DFT results

substitutional Cl on the O site in amorphous In-Ga-O (In:Ga = 3:1) (O site originally coordinated by two Ga (1.84, 1.98 Å) and two In (2.24, 2.43 Å), Fermi level at the CBM, relative to ½Cl2 and ½O2) was studied in r2SCAN (remark: a learned potential made the glass; not checked against measurements; one site in one model; includes a lasting rearrangement of the glass), where its E_f (q = +1) equals 1.74 eV and its E_f (q = -1) equals 2.97 eV.

dmap adsorbed on Ni/Si-terminated NiSi(111) precovered with 7.8 O per nm² (1.16 nm² cell, dmap: 1-dimethylamino-2-propoxide) was studied in RPBE//rev-vdW-DF2 (remark: the same calculation in rev-vdW-DF2 missed its lab check on clean surfaces; the surface itself rearranges; the layer rearranges into a lower form than its reference; the layer has a lower arrangement that the search missed; the search may have missed a lower arrangement of the layer), where its formation energy w.r.t. CH4(g) + H2O(g) + NH3(g) + H2(g) equals 5.27 eV and its E_ads − E_ads(clean surface), positive if weaker equals 0.34 eV.

an O vacancy holding one H in amorphous In-Ga-Zn oxide (In:Ga:Zn = 2:3:1) (mean over sites, Fermi level at the conduction band minimum, against ½O2 and ½H2) was studied in HSE06 (relaxed in HSE06) (remark: a learned potential made the glass; not checked against measurements), where its E_f (q = +1) equals 3.32 eV.

F on O's site in amorphous InGaZnO4 (cooled at 270 K/ps) (at an O site originally bonded to Ga at 1.88 Å, Ga at 1.91 Å, Zn at 2.09 Å, In at 2.28 Å, Fermi level at the conduction band minimum, against ½F2 and ½O2) was studied in HISS (remark: a learned potential made the glass; not checked against measurements; one site in one model; may include the glass's own relaxation), where its E_f (q = +1) equals -0.13 eV.

Within optB88-vdW//rev-vdW-DF2, TaNF adsorbed on (10-11)-oriented ε-TaN terminated by nitrogen atoms (remark: the same calculation in rev-vdW-DF2 missed its lab check) is found to have an E_form using solid Ta and HF, NH3 and H2 gases as references of -3.30 eV.

Ru(CH2CHCHCH)/Ru(10-11) was studied in RPBE//rev-vdW-DF2 (remark: the same calculation in rev-vdW-DF2 missed its lab check), where its formation energy (reference species: Ru(s), CH4(g), H2(g)) equals 4.68 eV.

Within HSE06 (relaxed in HSE06), one N atom replacing one O atom in amorphous In-Ga-Zn oxide (In:Ga:Zn atomic ratio 2:1:3) (on O site, pre-defect bond distances to Ga/Zn/Zn = 1.78/1.88/1.97 Å, EC − EF = 0, w.r.t. ½N2 and ½O2) (remark: a learned potential made the glass; not checked against measurements, and a related check on crystals missed; one site in one model) is found to have an E_f (q = +1) of 4.93 eV, an E_f (q = 0) of 4.40 eV and an E_f (q = -1) of 4.19 eV.

OH adsorbed on the Co/Si termination of CoSi2(110) was studied in r2SCAN+rVV10//rev-vdW-DF2 (remark: the same calculation in rev-vdW-DF2 missed its lab check), where its ΔEf [H2O(g)/H2(g) reference] equals -1.13 eV.

Within HSE06, H interstitial near the amorphous HfO2/amorphous Al2O3 interface (1.9 Å inside a-Al2O3 from interface 2, coordinated by 1 O (q = +1) or 2 Hf (q = -1), EF = EV of a-HfO2, H2 molecule reference) (remark: one site in one model; not checked against measurements) is found to have an E_f (q = +1) of -2.75 eV.

Within HISS, substitutional Cl on the O site in amorphous In-Ga-O (In:Ga = 1:5) (at an O site with original Ga–O bond lengths of 1.87, 1.91 and 1.92 Å, EF at the CBM, referenced to ½Cl2 and ½O2) (remark: a learned potential made the glass; not checked against measurements; one site in one model) is found to have an E_f (q = +1) of 2.96 eV and an E_f (q = -1) of 4.18 eV.

interstitial H near the interface of Si3N4 on the polar faces of Al0.25Ga0.75N (1.4 Å into the amorphous Si3N4 from interface 1, the metal face, (0001), of Al0.25Ga0.75N against Si3N4, bonded to 1 N at charge +1, bonded to 1 Si at charge -1, Fermi level at the VBM of Al0.25Ga0.75N, against H2 molecules) was studied in HISS (remark: one site in one model; the H stays a proton, with its electrons on the stack's own atoms; not checked against measurements), where its E_f (q = 0) equals 1.15 eV.

Within HSE06, interstitial O in amorphous In-Ga oxide (In:Ga = 1:1) (at a site where it rests at charge 0 as a peroxide ion, with O bonded to Ga at 1.92 Å, Ga at 2.08 Å, In at 2.56 Å, and O bonded to Ga at 2.07 Å, In at 2.12 Å, Fermi level at the conduction band minimum, against ½O2) (remark: a learned potential made the glass; not checked against measurements, and a related check on crystals missed; one site in one model) is found to have an E_f (q = 0) of 1.20 eV and an E_f (q = -2) of -0.22 eV.

adsorbed Ta(CH2)(CH3)2Cl2 on Al-terminated Al3Ta(110) was studied in rev-vdW-DF2 (remark: this method missed its lab check), where its E_form using solid Ta and CH4, HCl and H2 gases as references equals -0.46 eV.

one added water molecule (whole or as two hydroxyls) in amorphous In-Ga-Zn oxide (In:Ga:Zn = 3:1:1) (at a site beside a void where it rests at charge 0 as two hydroxyls, with O bonded to Zn at 2.04 Å, Zn at 2.08 Å, Zn at 2.12 Å, and O bonded to Ga at 2.10 Å, In at 2.12 Å, Zn at 2.12 Å, Fermi level at the conduction band minimum, against water vapour) was studied in HSE06 (relaxed in HSE06) (remark: a learned potential made the glass; not checked against measurements, and a related check on crystals missed; without dispersion; one site in one model), where its E_f (q = 0) equals -0.79 eV.

Within optB88-vdW//rev-vdW-DF2, CH3CHCH3(ads) on TiSi2(021) (C49 structure, Si termination, a < c < b) (remark: the same calculation in rev-vdW-DF2 missed its lab check) is found to have a ΔEf [CH4(g)/H2(g) reference] of 1.08 eV.

Within HSE06, near-interface N vacancy in Al2O3/Al0.25Ga0.75N(0001) (1.5 Å into the Al0.25Ga0.75N from interface 1, the Ga face, (0001), of Al0.25Ga0.75N against Al2O3, at a site bonded to 1 Al + 3 Ga, Fermi level at the VBM of Al0.25Ga0.75N, against N2 molecules) (remark: one site in one model; the defect moves or rebonds away from this site; not checked against measurements) is found to have an E_f (q = +1) of 0.30 eV.